DFT results

complex of one oxygen vacancy and 2 hydrogen atoms near the a-ZrO2/a-SiO2 interface, z = 0.3 Å into amorphous ZrO2, with z = 0 at interface 1; r2SCAN (remark: one site in one model; a lower structure may be missing; the passivant doesn't stay bonded at the defect; a nearby site is lower; a lower state of another sort isn't counted; an unsure charge correction; not checked against measurements); binding energy, positive = bound, referenced to 2 separate H interstitial atoms 4.0 Å into the amorphous SiO2, at EF = EV(a-ZrO2): 1.39 eV